Calculated properties

monoclinic HfZr2NbS8 (#12) / DFT-r2SCAN / density of states within about 0.4 eV of the Fermi level 0.319 states/eV per atom
trigonal Y3Au2Al3 (#157) / DFT-r2SCAN / density of states within about 0.4 eV of the Fermi level 0.582 states/eV per atom
hexagonal Ta2NbMoSe8 (#187) / rVV10 / density of states within about 0.4 eV of the Fermi level 0.567 states/eV per atom / shear modulus (Hill average) 22.45 GPa / Young's modulus (Hill average) 58.10 GPa / elastic constant C11 143.4 GPa / elastic constant C12 47.72 GPa / elastic constant C13 11.86 GPa
orthorhombic Ru3Co5 (#35) / r2SCAN+rVV10 / density of states within about 0.4 eV of the Fermi level 1.082 states/eV per atom / spin polarisation near the Fermi level -13.71 % / largest spin moment on one atom 1.883 μB
trigonal Zr2O (#162), neutral O_i, supercell size: 27 atoms / DFT-HSE06 / density of states within about 0.4 eV of the Fermi level 0.273 states/eV per atom
rhombohedral Al3C (#166), Ge_Al (12-fold site), 1 out of 21 / DFT-HSE06 / density of states within about 0.4 eV of the Fermi level 0.193 states/eV per atom
tetragonal Ir2ZnAl (#123) / DFT-PBEsol / density of states within about 0.4 eV of the Fermi level 0.358 states/eV per atom / shear modulus (Hill average) 120.6 GPa / Young's modulus (Hill average) 310.9 GPa / elastic constant C11 419.4 GPa / elastic constant C12 136.5 GPa / elastic constant C13 178.9 GPa
rhombohedral ordered Ge0.5Si5.5C (#160) / DFT-r2SCAN / density of states within about 0.4 eV of the Fermi level 0.070 states/eV per atom
hexagonal BaCo2Ga9 (#191) / HISS / density of states within about 0.4 eV of the Fermi level 0.135 states/eV per atom
C15 ZrMo2 (Fd-3m), Nb substituting for Zr, 1 in 8 / LAK / density of states within about 0.4 eV of the Fermi level 0.527 states/eV per atom
full-Heusler HfNi2Sn (#225), Ti_Hf, 1 out of 8 / DFT-PBEsol / density of states within about 0.4 eV of the Fermi level 0.537 states/eV per atom
BaPtAuAs2 (P4/nmm), neutral N interstitial, 30-atom cell / DFT-PBEsol / density of states within about 0.4 eV of the Fermi level 0.339 states/eV per atom